According to SevenNet-0 (machine-learned potential), ordered ZnSe0.8Te0.2 in No. 160 has a Hill shear modulus of 19.08 GPa, a Young's modulus (Voigt–Reuss–Hill average) of 51.22 GPa, an elastic stiffness constant C11 of 84.98 GPa, an elastic stiffness constant C12 of 41.63 GPa, an elastic stiffness constant C13 of 35.02 GPa and an elastic stiffness constant C33 of 93.33 GPa.

At the rVV10 level, C18H10Cl2As2 in P21/c shows a conduction-band effective mass of 2.24 m₀.

At the DFT (PBEsol) level, Ga2Al4P5As in No. 8 (biaxially strained by +3% in the (001) plane, cell otherwise fixed) shows a conduction-band effective mass of 0.36 m₀.

At the WC level, Pt3Ni in No. 123 shows a density of states within about 0.2 eV of the Fermi energy of 1.523 states/eV per atom, an average Fermi velocity of 3.271 10⁵ m/s, a spin polarization near the Fermi level of -16.10 % and a maximum atom-resolved spin moment of 0.699 Bohr magnetons.

At the HSE06 hybrid DFT level, Li3BiSe4 in No. 121 shows a computed Eg (direct) of 1.508 eV and a median photon energy hν for optical transitions of 4.795 eV.

At the rMS-RPBEl level, Ru2N in No. 141 (remark: doubtful: it includes the strain energy of another functional's geometry) shows a formation energy of 0.66 eV/atom.

At the MACE-MPA-0 (machine-learned potential) level, Zr2Nb3CrN6 in P3m1 shows a Hill shear modulus of 101.3 GPa, a Young's modulus (Voigt–Reuss–Hill average) of 270.6 GPa, an elastic stiffness constant C11 of 394.8 GPa, an elastic stiffness constant C12 of 193.9 GPa, an elastic stiffness constant C13 of 228.2 GPa and an elastic stiffness constant C33 of 387.1 GPa.

At the PET-MAD-S 1.6 (machine-learned potential) level, CaAl2S4 in No. 87 shows a Hill shear modulus of 20.19 GPa, a Young's modulus (Voigt–Reuss–Hill average) of 48.88 GPa, an elastic stiffness constant C11 of 51.58 GPa, an elastic stiffness constant C12 of 8.82 GPa, an elastic stiffness constant C13 of 8.78 GPa and an elastic stiffness constant C33 of 111.5 GPa.

According to HSE06 hybrid DFT, Cd3Mg3S4Se2 in No. 12 has a volume of 19.9 A^3/atom.

According to r2SCAN meta-GGA, Y3P2Bi in P-3m1 (on the lattice of Y3As2Bi) has a density of states within about 0.4 eV of the Fermi energy of 0.194 states/eV per atom.

At the DFT (PBEsol) level, CoPtCu3Al3 in No. 99 shows an elastic stiffness constant C13 of 154.2 GPa, an elastic stiffness constant C33 of 208.9 GPa, an elastic stiffness constant C44 of 119.0 GPa, a maximum atom-resolved spin moment of 0.580 Bohr magnetons and a ν_VRH of 0.359.

According to rev-vdW-DF2, Bi2TeI in No. 166 ((0001)-plane biaxial strain: -2.4%) has an energy relative to the unstrained structure of 6.253 meV per atom and an avg. in-plane stress (+ = tension) of -1.144 GPa.